Calculated properties

formula  space group  system  method  remark  DOS near EF (about ±0.4 eV) [states/eV per atom]  DOS spin polarization near EF [%]
Li8VO6  R-3  -1% biaxial strain in the (0001) plane  SCAN  doubtful  0.188  100